bare Cu2O(111), surface Cu atom (bonded to O, and to Cl of the adsorbate; 0.6 Å below the adsorbate-free surface's top heavy atom) beside intact adsorbed SiMe3Cl, coverage 0.81 per nm²
functional: r2SCAN ΔSCF on r2SCAN+rVV10 geometries
remark: its lab check passed, but had no case like this; another termination may be more stable; the surface is metastable, as it has a lower form; includes a rearrangement of the slab; at best metastable, as a reacted form is lower; less sure for a transition metal in a compound
XPS chemical shift of Cu 2p3/2 from the substrate component: 0.36 eV
initial-state Cu 2p3/2 chemical shift referenced to the substrate signal: -0.26 eV
ΔBE_final(Cu 2p3/2) vs. substrate peak: 0.62 eV